First-principles data

According to ωB97M-V//r2SCAN+rVV10, H2 adsorbed on amorphous SiO2 with 4.1 OH per nm², carrying the product of O-H* + RuCpEt(CO)2 → O-Ru(C5H5)(CO)2* + C2H6 (1.45 nm² supercell) (remark: not checked against measurements; one patch of a glass that a learned potential made; the precursor's own reaction is doubtful; the slab has a lower form) has an adsorption energy for molecular (undissociated) adsorption, negative if favorable of -0.10 eV.